Simulation summary

Zr3Se2 (I4/mmm, No. 139)
functional: PBEsol
elastic constant C33: 60.27 GPa
elastic constant C44: 49.44 GPa
Poisson's ratio (Hill average): 0.219
longitudinal speed of sound in a polycrystal: 4.563 km/s
transverse speed of sound in a polycrystal: 2.737 km/s
elastic Debye temperature: 327.7 K

InAl4P5 (I-4), (100) surface, 13.1 Å film
functional: rMS-RPBEl
calculated band gap: 0.98 eV

BaAs2P (C2/m, No. 12)
functional: PET-OMAD-S (machine-learned potential)
volume: 26.1 Å³/atom

In4AlSb5(100) surface (I-4m2, No. 119), 9.1 Å film
functional: PET-OMat-S (machine-learned potential)
surface energy: 0.38 J/m2